Simulation summary

According to LDA, vacancy-compensated Ca-doped Pca2₁ HfO2, Ca on 3.12% of cation sites and vacancies on 1.56% of O sites (Hf31CaO63 SQS supercell, one configuration, matched to the polar phase's (111) plane at +1% biaxial strain, own lowest-energy orientation) (remark: not checked against measurements) has an energy relative to the polar orthorhombic Pca2_1 film of 0.0 meV per formula unit.
According to r²SCAN, monoclinic (P21/c) Hf0.5Zr0.5O2 with Y on 6.25% of the cation sites and compensating vacancies on 1.56% of the O sites (clamped to the polar phase's (001) plane at -2% biaxial strain, in its own lowest orientation, one quasi-random Hf15Zr15Y2O63 cell) (remark: not checked against measurements) has an energy relative to the polar orthorhombic Pca2_1 film of -28.9 meV per formula unit.
According to PBEsol, P42/nmc-phase HfO2 whose cation sites are 3.12% Ba and whose O sites are 1.56% vacant, the vacancies compensating the dopant (Hf31BaO63 SQS supercell, one configuration, matched to the polar phase's (111) plane at -2% biaxial strain, own lowest-energy orientation) (remark: the same calculation in r2SCAN+rVV10 missed its lab check; the tetragonal cell is distorted, and is tetragonal only on average) has an energy relative to the polar orthorhombic Pca2_1 film of 27.8 meV per formula unit.
At the r²SCAN+rVV10 level, monoclinic (P21/c) Hf0.5Zr0.5O2 (clamped to the polar phase's (001) plane at +2% biaxial strain, in its own lowest orientation, one quasi-random Hf16Zr16O64 cell) (remark: not checked against measurements) shows an energy relative to the polar orthorhombic Pca2_1 film of -70.7 meV per formula unit.
According to r²SCAN, antipolar orthorhombic (Pbca) HfO2 doped with 6.25 cat.% Ce (Hf30Ce2O64 SQS supercell, one configuration, matched to the polar phase's (111) plane at +2% biaxial strain, own lowest-energy orientation) (remark: not checked against measurements) has an energy relative to the polar orthorhombic Pca2_1 film of -4.2 meV per formula unit.
According to r²SCAN+rVV10, ZrO2 with the monoclinic P21/c structure and 6.25% cationic substitution by Ge (Zr30Ge2O64 SQS supercell, one configuration, matched to the polar phase's (001) plane at -3% biaxial strain, own lowest-energy orientation) (remark: not checked against measurements) has an energy relative to the polar orthorhombic Pca2_1 film of -39.0 meV per formula unit.
According to LDA, La:Hf0.5Zr0.5O2 in the antipolar Pbca phase, 6.25 cation% La, with compensating V_O on 1.56% of O sites (Hf15Zr15La2O63 SQS supercell, one configuration, matched to the polar phase's (111) plane at -1% biaxial strain, own lowest-energy orientation) (remark: not checked against measurements) has an energy relative to the polar orthorhombic Pca2_1 film of -8.2 meV per formula unit.
According to HSE06 on r²SCAN+rVV10 geometries, Hf0.5Zr0.5O2:Al (6.25 cat%) in the monoclinic P21/c phase with compensating V_O on 1.56% of sites (Hf15Zr15Al2O63 SQS supercell, one configuration, matched to the polar phase's (111) plane at +2% biaxial strain, own lowest-energy orientation) (remark: not checked against measurements) has an energy relative to the polar orthorhombic Pca2_1 film of 11.5 meV per formula unit.
At the HSE06 on r²SCAN+rVV10 geometries level, HfO2 in the monoclinic P21/c phase (film constrained in plane to the (011) net of the polar phase, biaxially strained by -1%, in its own energetically favored orientation) (remark: not checked against measurements) shows an energy relative to the polar orthorhombic Pca2_1 film of -30.3 meV per formula unit.
According to HSE06 on r²SCAN+rVV10 geometries, tetragonal (P42/nmc) ZrO2 with Sr on 3.12% of the cation sites and compensating vacancies on 1.56% of the O sites (clamped to the polar phase's (001) plane at +1% biaxial strain, in its own lowest orientation, one quasi-random Zr31SrO63 cell) (remark: the same calculation in r2SCAN+rVV10 missed its lab check; the tetragonal cell is distorted, and is tetragonal only on average) has an energy relative to the polar orthorhombic Pca2_1 film of 24.2 meV per formula unit.
According to PBEsol, vacancy-compensated Sc-doped Pca2₁ ZrO2, Sc on 6.25% of cation sites and vacancies on 1.56% of O sites (Zr30Sc2O63 SQS supercell, one configuration, matched to the polar phase's (001) plane at -1% biaxial strain, own lowest-energy orientation) (remark: not checked against measurements) has an energy relative to the polar orthorhombic Pca2_1 film of 0.0 meV per formula unit.
According to HSE06 on r²SCAN+rVV10 geometries, antipolar orthorhombic (Pbca) ZrO2 (clamped to the polar phase's (001) plane at +2% biaxial strain, in its own lowest orientation) (remark: not checked against measurements) has an energy relative to the polar orthorhombic Pca2_1 film of -8.9 meV per formula unit.
At the r²SCAN level, Ca:ZrO2 in the antipolar Pbca phase, 3.12 cation% Ca, with compensating V_O on 1.56% of O sites (Zr31CaO63 SQS supercell, one configuration, matched to the polar phase's (111) plane at 0% biaxial strain, own lowest-energy orientation) (remark: not checked against measurements) shows an energy relative to the polar orthorhombic Pca2_1 film of -7.6 meV per formula unit.
At the r²SCAN+rVV10 level, tetragonal (P42/nmc) ZrO2 with Al on 6.25% of the cation sites and compensating vacancies on 1.56% of the O sites (clamped to the polar phase's (111) plane at -1% biaxial strain, in its own lowest orientation, one quasi-random Zr30Al2O63 cell) (remark: this method missed its lab check; the polar phase is strongly distorted) shows an energy relative to the polar orthorhombic Pca2_1 film of -10.2 meV per formula unit.
According to r²SCAN+rVV10, tetragonal (P42/nmc) ZrO2 with Gd on 6.25% of the cation sites and compensating vacancies on 1.56% of the O sites (clamped to the polar phase's (111) plane at +2% biaxial strain, in its own lowest orientation, one quasi-random Zr30Gd2O63 cell) (remark: this method missed its lab check; the tetragonal cell is distorted, and is tetragonal only on average) has an energy relative to the polar orthorhombic Pca2_1 film of -8.0 meV per formula unit.
At the HSE06 on r²SCAN+rVV10 geometries level, monoclinic (P21/c) ZrO2 with Mg on 3.12% of the cation sites and compensating vacancies on 1.56% of the O sites (clamped to the polar phase's (001) plane at -2% biaxial strain, in its own lowest orientation, one quasi-random Zr31MgO63 cell) (remark: not checked against measurements) shows an energy relative to the polar orthorhombic Pca2_1 film of -47.0 meV per formula unit.